DFT results

crystal & case & method & remark & result \\
\hline
fluorine substituting for oxygen in amorphous InGaZnO₄ with a low density of 5.53 g/cm³ & where the removed O had bonds to Zn (1.82 Å), Ga (1.90 Å) and In (2.21 and 2.49 Å) & DD-PBE0 & a learned potential made the glass; not checked against measurements; one site in one model; one of its charges may have a lower form; includes a lasting rearrangement of the glass & transition level below conduction band (+1/-1) 0.04 eV \\
molecule of O₂ occupying an interstice in an amorphous oxide of Ga and Zn in the atomic ratio 1:1 & located by a void, where at net charge 0 it sits as triplet molecular O₂, one end forming a 2.33 Å Zn–O bond and the other O free of metal bonds & r²SCAN & a learned potential made the glass; not checked against measurements, and a related check on crystals missed; one site in one model & transition level below conduction band (0/-1) 0.99 eV \\